Computed values

crystal	theory	formation energy per atom [eV per atom]	lab value
rock-salt cadmium sulfide	PBE	-0.5	CdS (P63mc): formation enthalpy -161.9 kJ/mol (single crystal, 298 K)